Simulation summary

Formula  System  Functional  Remark  ⁷¹Ga NMR quadrupolar coupling parameter C_Q [MHz]
amorphous Ga2O3  Ga atom (bonded to 5 O; 2.97 Å from the defect) at interstitial H (charge -1; as a hydroxyl; nearest metals Ga at 2.4 Å, Ga at 2.4 Å, Ga at 2.5 Å, Ga at 3.0 Å and Ga at 3.2 Å)  LAK on r²SCAN geometries  such values missed their lab check; a learned potential made the glass; metals trap two of the electrons  23.7
amorphous ternary oxide containing gallium and zinc in a mole ratio of 5 to 1  Ga atom (bonded to 5 O; 2.74 Å from the defect) at an O vacancy holding one H (charge +1; as H on metal; the missing O was bonded to 3 Ga; nearest metals Ga at 1.7 Å, Ga at 2.7 Å, Ga at 2.8 Å, Ga at 3.1 Å and Ga at 3.4 Å)  LAK on r²SCAN geometries  such values missed their lab check; a learned potential made the glass; the sign means little, as η is near 1  31.6
amorphous Ga-Zn oxide (Ga:Zn = 2:1)  Ga atom (bonded to 4 O; 3.79 Å from the defect) at an O vacancy holding one H (charge +1; as H on metal; the missing O was bonded to 3 Ga; nearest metals Ga at 1.6 Å, Ga at 2.7 Å, Ga at 3.2 Å, Ga at 3.4 Å and Zn at 3.4 Å)  LAK on r²SCAN geometries  such values missed their lab check; a learned potential made the glass; the sign means little, as η is near 1  12.9